Calculated properties

According to LC-ωPBE-D3(BJ)/SMD//B3LYP-D4 with no outer waters, the aqueous conversion of [ReO2(C6H6O7)(OH)(H2O)] (distorted octahedral, singlet, ligand bound by 1 alcohol O and 1 carboxyl O, protonated at carboxyl O ×2) to [ReO3(C6H7O7)] (trigonal bipyramidal, singlet, ligand bound by 1 alcohol O and 1 carboxyl O, protonated at carboxyl O ×3) (balanced by liquid water; ligand, in any protonation state: citrate) (remark: not checked against measurements) has a standard Gibbs energy change at 25 °C of -29.4 kJ/mol.